Calculated properties

r2SCAN run on InLaAu2Zn2 (#12) finished: mean bond length between the In site and its 12 nearest neighbours = 3.019 angstrom
r2SCAN run on Ag3In5 (Cm) finished: mean bond length between the In site and its 12 nearest neighbours = 3.218 angstrom
r2SCAN run on Mn3In2Si (#65) (remark: doubtful: the cells may differ in a second way, such as a distortion that only some of them made, so their differences needn't come from the stated change) finished: mean bond length between the In site and its 12 nearest neighbours = 2.964 angstrom